Calculated properties

An O vacancy holding one H (charge 0; with one electron trapped on metals) in amorphous oxide with a metal composition of In:Ga:Zn = 1:3:6 was studied in LAK on r2SCAN geometries (remark: not checked against measurements; a learned potential made the glass; such forms are almost never the stable ones; some sites may ionize in a larger cell), where its standard deviation of the full EPR spectrum due to In, Ga and H hyperfine coupling, averaged over 28 sites equals 135.2 mT, its minimum standard deviation of the full EPR spectrum due to In, Ga and H hyperfine coupling among 28 sites equals 2.8 mT, its σ of the entire EPR pattern (In, Ga and H hfs), max of 28 sites equals 697.8 mT and its site-to-site variability (1σ) of the overall EPR envelope width, taken as a standard deviation, from In, Ga and H hyperfine structure (28 sites) equals 187.8 mT.

Within DFT (r2SCAN), an O vacancy holding one H (charge 0; as H on metal; the missing O was bonded to 1 In, 1 Ga and 2 Zn; nearest metals Zn at 1.8 Å, Ga at 1.9 Å, Zn at 2.1 Å, In at 2.6 Å and Zn at 3.3 Å) in amorphous In-Ga-Zn oxide (In:Ga:Zn = 4:2:3) (remark: not checked against measurements; a learned potential made the glass; it may ionize in a larger cell; this form is never the stable one in HSE06) is found to have an overall ESR hyperfine broadening from In, Ga and H nuclei (standard deviation σ) of 103.0 mT, an rms width of the whole ESR spectrum from In, Ga and H hyperfine coupling with the dominant nucleus omitted of 47.2 mT and a normalized participation ratio of the spin density (~170-atom cell) of 0.049.

An O vacancy holding one H (charge 0; with one electron trapped on metals) in amorphous In-Ga mixed oxide with a molar In-to-Ga ratio of 2:1 was studied in LAK on r2SCAN geometries (remark: not checked against measurements; a learned potential made the glass; such forms are almost never the stable ones; most sites may ionize in a larger cell; some sites aren't minima in HSE06; some sites have a separate and much higher structure than the next lower charge's), where its standard deviation of the full EPR spectrum due to In, Ga and H hyperfine coupling, averaged over 6 sites equals 386.2 mT, its minimum standard deviation of the full EPR spectrum due to In, Ga and H hyperfine coupling among 6 sites equals 97.0 mT, its σ of the entire EPR pattern (In, Ga and H hfs), max of 6 sites equals 581.0 mT and its site-to-site variability (1σ) of the overall EPR envelope width, taken as a standard deviation, from In, Ga and H hyperfine structure (6 sites) equals 175.7 mT.